First-principles data

According to HSE06, the magnesium–magnesium complex (Mg_Hf–Mg_Hf) in HfO₂ (Pca2₁) (charge -1, spin 1/2, about C1 symmetry, nucleus: Hf with 7 O at 2.04 to 2.30 Å, 2.3 Å from the atom with the most spin) (remark: this charge is never the stable one; the electron may be partly the host's own; the isotropic part lacks core polarization) has a principal ¹⁷⁷Hf hyperfine value (smallest in size) of -6.06 MHz, a principal ¹⁷⁷Hf hyperfine value (middle in size) of -6.15 MHz and a principal ¹⁷⁷Hf hyperfine value (largest in size) of -7.41 MHz.